Computed values

| Crystal | Space group | Method | Result |
|---|---|---|---|
| Li$_{2}$(BH$_{4}$)(NH$_{2}$) | R$\bar{3}$, rhombohedral | DFT-HSE06 | calculated smallest direct band-gap energy E$_{g}$,dir 5.67 eV; calculated E$_{g}$ (with SOC) 5.65 eV |
| Cs2Tl2Te2Se | C2/m | r2SCAN+rVV10 | ε$_{2}$^inter(0.5 eV) 9.0; ε$_{2}$^inter(0.75 eV) 8.3; ε$_{2}$^inter(1 eV) 9.1; ε$_{2}$^inter(1.25 eV) 15; ε$_{2}$^inter(1.5 eV) 9.4; ε$_{2}$^inter(2 eV) 3.9 |
| LuAP | I4/mcm, tetragonal | DFT-r2SCAN | calculated a$_{V}$ (lowest direct gap) 0.92 eV; bulk modulus −V(∂P/∂V) 219 GPa |
| Cu$_{2}$AuGa$_{2}$ intermetallic | C2/m, monoclinic | DFT-r2SCAN | color coordinate L* 87; CIELAB a* (+ red, − green) 0.00; color parameter b* 4; CIE 1976 a,b chroma 4 |
| RbAgF3 | I4/mcm | DFT-r2SCAN | mean Bader charge on rubidium atoms 0.92 e; mean Bader charge on silver atoms 1.21 e; mean Bader charge on fluorine atoms -0.71 e |
| Mn$_{2}$InC (manganese indium carbide) | P6$_{3}$/mmc, hexagonal | DFT-r2SCAN | maximum spin moment within an atomic sphere 2.45 Bohr magnetons; average spin splitting in the highest 1 eV of occupied states 0.018 eV; average spin splitting within 1 eV above the conduction band minimum 0.026 eV; maximum current spin polarization 0.0 %; stabilization energy of the best altermagnetic state over the best competing magnetic state 14 meV per magnetic atom |
| Ti3Sb2(PO4)6 | R3 | DFT-r2SCAN | titanium 3d occupation number per atom 1.9; normalized first moment of the occupied Ti 3d projected density of states about the VBM -4.26 eV; antimony 5s occupation number per atom 1.7; normalized first moment of the occupied Sb 5s projected density of states about the VBM -6.13 eV; antimony 5p occupation number per atom 1.4; normalized first moment of the occupied Sb 5p projected density of states about the VBM -4.31 eV |
| Hf$_{2}$Rh$_{5}$Ir intermetallic | Pbam, orthorhombic | DFT-r2SCAN | unscreened Drude plasma energy 5.27 eV; lowest unscreened intraband plasma energy over electric-field directions 5.08 eV; position of the lowest plasmon resonance 10.32 eV; localized surface plasmon resonance quality factor −ε$_{1}$/ε$_{2}$ at 633 nm 0.50; absorptance averaged over the solar spectrum in the opaque limit 37 %; daylight transmittance of a 10 nm film 32 % |